Calculated properties

GdScO3 in its perovskite form, pseudomorphic (001) layer, equibiaxial strain -1%, crystal symmetry P21/m, pseudocubic axis convention a ≤ b / PBEsol on r2SCAN+rVV10 geometries (remark: not checked against measurements) / avg. O Born effective charge (BEC, aa component) -2.72 e / bb component of the Born effective charge tensor averaged over O sites -2.49 e / mean oxygen Born dynamical charge along c -2.70 e